DFT results

## an O vacancy near the interface of HfO2/SiO2 on Si0.5Ge0.5(001) strained to Si, 0.7 Å into the amorphous SiO2 from interface 1, the upper (001) face of Si0.5Ge0.5 against SiO2, total charge 0, reaction: Si-Si + H2O → Si-OH + H-Si
HSE06 results
remark: one path at one site in one model; not checked against measurements
E$_a$ (forward): 0.82 eV
reverse reaction barrier: 2.10 eV
reaction energy (negative = exothermic): -1.28 eV

## an O vacancy near the interface of orthorhombic HfO2(100) on amorphous SiO2, 5.0 Å into the amorphous SiO2 from interface 1, total charge 0, reaction: Si-Si + H2O → Si-OH + H-Si
r2SCAN results
remark: one path at one site in one model; may include a change elsewhere in the stack; the start differs between HSE06 and r2SCAN; not checked against measurements
E$_a$ (forward): 1.28 eV

## an O vacancy near the interface of Al2O3 on As-terminated In0.5Ga0.5As(001), 1.8 Å into the amorphous Al2O3 from interface 1, the upper As-terminated (001) face of In0.5Ga0.5As against Al2O3, total charge 0, reaction: the O vacancy + H2 → 2 H on its cations
r²SCAN+rVV10 results
remark: one path at one site in one model; not checked against measurements
E$_a$ (forward): 0.14 eV
reverse reaction barrier: 1.87 eV
reaction energy (negative = exothermic): -1.74 eV

## near-interface Ge dangling bond with three Ge back-bonds at HfO$_2$/Ge(001), 0.6 Å into the Ge from interface 1, the upper (001) face of Ge against HfO2, total charge 0, reaction: Ge• + HCl → Ge-Cl + H
RPBE results
remark: one path at one site in one model; the released atom ends up bonded, not free; an end point may not be fully relaxed; more than one step, with one saddle converged; the path dips below its start; not checked against measurements
E$_a$ (forward): 0.60 eV

## Ge dangling bond back-bonded to three O atoms near the GeO$_2$/Ge(001) interface, 3.7 Å into the amorphous GeO2 from interface 2, total charge 0, reaction: Ge• + H2O → Ge-OH + H
HISS results
remark: one path at one site in one model; the released atom ends up bonded, not free; the reactants have a lower arrangement; not checked against measurements
E$_a$ (forward): 1.74 eV
reaction energy (negative = exothermic): 0.01 eV

## •C≡C3 dangling-bond defect centered on a top-layer Si site near the SiO$_2$/4H-SiC{0001} interface (model 4), 0.9 Å into the 4H-SiC from interface 1, the Si face, (0001), of 4H-SiC against SiO2, total charge 0, reaction: C-H + NH3 → C-NH2 + H2
r²SCAN+rVV10 results
remark: one path at one site in one model; the bonds that change differ from those named; not checked against measurements
E$_a$ (forward): 3.79 eV
reverse reaction barrier: 2.90 eV
reaction energy (negative = exothermic): 0.89 eV

## O-vacancy defect near the interface of an amorphous La$_2$O$_3$ film on amorphous SiO$_2$, 0.3 Å into the amorphous SiO2 from interface 1, total charge 0, reaction: the O vacancy + H2 → 2 H on its cations
r2SCAN results
remark: one path at one site in one model; the H2 is bound to the site; the start is hardly a minimum; not checked against measurements
E$_a$ (forward): 0.03 eV
reaction energy (negative = exothermic): -0.90 eV

## dangling orbital on indium coordinated by two P and one O in the vicinity of the interface that HfO$_2$ forms with the In-terminated (001) surface of InP, 0.9 Å into the InP from interface 2, the lower cation-terminated (001) face of InP against HfO2, total charge +1, reaction: In-H → bare In + H in a nearby bond
HSE06 results
remark: one path at one site in one model; an end point may not be fully relaxed; more than one step, with one saddle converged; the path dips below its start; not checked against measurements
E$_a$ (forward): 0.06 eV